formula, space group, case, functional, remark, surface energy [J/m2]
(100)-oriented monoclinic Cs13NaMgGe16 surface, P21/c, -, DFT (r2SCAN), perhaps lowered by a distortion, 0.2
HgSO4, Pmn21, (011) surface, DFT (r2SCAN), -, 0.3
(0001)-oriented WC-type hafnium monosulfide surface, -, -, r2SCAN+rVV10, -, 2.0
tetragonal TeO2 (tellurium dioxide), P41212, (001) surface plane, r2SCAN+rVV10, -, 0.6
(110)-oriented tetragonal BiFeO4 surface, I41md, -, r2SCAN+U+rVV10, -, 1.3
(10-10)-oriented hexagonal TiNb10VB24 surface, P-6m2, -, DFT (r2SCAN), -, 2.7
(0001)-oriented hexagonal KZr2O2N surface, P63/mmc, -, DFT (r2SCAN), -, 0.3
(001)-oriented orthorhombic IrGe surface, Pnma, -, DFT (r2SCAN), -, 1.6